DFT results

Within the mean of r²SCAN and BEEF-vdW, oxygen on a monolayer of Al on Ta(110) at -3% strain is found to have an adsorption energy E_ads of O at 1/4 monolayer of -4.23 eV, a vertical vibrational frequency of oxygen at a coverage of 1/4 monolayer of 367 1/cm and an energy of surface–subsurface layer interchange in the presence of chemisorbed O of 0.42 eV atom⁻¹.
atomic oxygen on the Pt monolayer supported on Ir(111) was studied in the mean of r²SCAN and BEEF-vdW, where its adsorption energy E_ads of O at 1/4 monolayer equals -0.64 eV, its differential adsorption energy of oxygen on going from 1/4 to 1/2 monolayer equals -0.08 eV, its differential O chemisorption energy (1/2 → 1 ML) equals 1.02 eV, its ΔΦ at 1/4 ML equals 0.40 eV, its vertical vibrational frequency of oxygen at a coverage of 1/4 monolayer equals 452 1/cm and its energy of surface–subsurface layer interchange in the presence of chemisorbed O equals -0.071 eV atom⁻¹.
O/Cu(111) (ε = +7.5%) was studied in HSE06 (VASP), where its adsorption energy E_ads of O at 1/4 monolayer equals -1.27 eV, its differential adsorption energy of oxygen on going from 1/4 to 1/2 monolayer equals -0.38 eV and its ΔΦ at 1/4 ML equals 0.78 eV.
oxygen on a monolayer of Pt on Ir on Ru(0001) at +3.5% strain was studied in the mean of r²SCAN and BEEF-vdW, where its adsorption energy E_ads of O at 1/4 monolayer equals -0.76 eV, its differential adsorption energy of oxygen on going from 1/4 to 1/2 monolayer equals -0.4 eV, its differential O chemisorption energy (1/2 → 1 ML) equals 0.65 eV, its vertical vibrational frequency of oxygen at a coverage of 1/4 monolayer equals 435 1/cm and its energy of surface–subsurface layer interchange in the presence of chemisorbed O equals 0.013 eV atom⁻¹.
Within the mean of r²SCAN and BEEF-vdW, O/Pt(111) (ε = +7.5%) is found to have an adsorption energy E_ads of O at 1/4 monolayer of -1.61 eV, a differential adsorption energy of oxygen on going from 1/4 to 1/2 monolayer of -1.25 eV, a differential O chemisorption energy (1/2 → 1 ML) of -0.33 eV, a ΔΦ at 1/4 ML of 0.17 eV, a vertical vibrational frequency of oxygen at a coverage of 1/4 monolayer of 358 1/cm and an energy of surface–subsurface layer interchange in the presence of chemisorbed O of 0.00 eV atom⁻¹.
oxygen on a monolayer of Tc on W on Tc(0001) at +7.5% strain was studied in BEEF-vdW (VASP, free layers: 2, k points: 12, layers: 4, spin orbit: False), where its adsorption energy E_ads of O at 1/4 monolayer equals -3.78 eV and its vertical vibrational frequency of oxygen at a coverage of 1/4 monolayer equals 435 1/cm.
Within HSE06 (our DFT code, free layers: 3, k points: 12, layers: 6), O/Tc(0001) (ε = -2%) is found to have an adsorption energy E_ads of O at 1/4 monolayer of -3.64 eV, a differential adsorption energy of oxygen on going from 1/4 to 1/2 monolayer of -3.29 eV and a ΔΦ at 1/4 ML of 0.42 eV.
oxygen on a monolayer of Pt on Pd on Pt(111) at +4% strain was studied in the mean of r²SCAN and BEEF-vdW, where its adsorption energy E_ads of O at 1/4 monolayer equals -1.56 eV, its differential adsorption energy of oxygen on going from 1/4 to 1/2 monolayer equals -1.00 eV, its differential O chemisorption energy (1/2 → 1 ML) equals 0.06 eV, its ΔΦ at 1/4 ML equals 0.07 eV, its vertical vibrational frequency of oxygen at a coverage of 1/4 monolayer equals 365 1/cm and its energy of surface–subsurface layer interchange in the presence of chemisorbed O equals -0.012 eV atom⁻¹.
O/Ir/Rh/Ir(111) at -3% strain was studied in HSE06 (our DFT code, free layers: 2, k points: 12, layers: 4), where its adsorption energy E_ads of O at 1/4 monolayer equals -1.58 eV and its ΔΦ at 1/4 ML equals 0.40 eV.
O/Re(0001) (ε = +6.5%) was studied in HSE06 (VASP, free layers: 2, layers: 4), where its adsorption energy E_ads of O at 1/4 monolayer equals -4.11 eV and its ΔΦ at 1/4 ML equals 0.13 eV.
oxygen on +3%-strained Rh_ML/Os(0001) was studied in BEEF-vdW (VASP, free layers: 2, k points: 12, layers: 4), where its adsorption energy E_ads of O at 1/4 monolayer equals -1.71 eV and its ΔΦ at 1/4 ML equals 0.53 eV.
O/Ir(111) (ε = +1.3%) was studied in r²SCAN (VASP, free layers: 2, k points: 18, layers: 4), where its adsorption energy E_ads of O at 1/4 monolayer equals -1.83 eV and its ΔΦ at 1/4 ML equals 0.09 eV.
oxygen on -2%-strained Ni_ML/Cu(111) was studied in the mean of r²SCAN and BEEF-vdW, where its adsorption energy E_ads of O at 1/4 monolayer equals -2.53 eV, its differential adsorption energy of oxygen on going from 1/4 to 1/2 monolayer equals -1.51 eV, its differential O chemisorption energy (1/2 → 1 ML) equals 0.07 eV, its ΔΦ at 1/4 ML equals 0.74 eV, its vertical vibrational frequency of oxygen at a coverage of 1/4 monolayer equals 504 1/cm and its energy of surface–subsurface layer interchange in the presence of chemisorbed O equals 0.33 eV atom⁻¹.
Within r²SCAN (VASP, four layers), oxygen on -1%-strained Ru_ML/Ag(111) is found to have an adsorption energy E_ads of O at 1/4 monolayer of -4.13 eV and a ΔΦ at 1/4 ML of -0.25 eV.
O/Re/Cu/Re(0001) was studied in the mean of r²SCAN and BEEF-vdW, where its adsorption energy E_ads of O at 1/4 monolayer equals -3.57 eV, its differential adsorption energy of oxygen on going from 1/4 to 1/2 monolayer equals -3.53 eV, its differential O chemisorption energy (1/2 → 1 ML) equals -3.04 eV, its ΔΦ at 1/4 ML equals -0.13 eV, its vertical vibrational frequency of oxygen at a coverage of 1/4 monolayer equals 511 1/cm and its energy of surface–subsurface layer interchange in the presence of chemisorbed O equals -0.072 eV atom⁻¹.
O/Al(111) (ε = -4.5%) was studied in r²SCAN (VASP, free layers: 3, k points: 12, layers: 6), where its adsorption energy E_ads of O at 1/4 monolayer equals -4.54 eV and its vertical vibrational frequency of oxygen at a coverage of 1/4 monolayer equals 443 1/cm.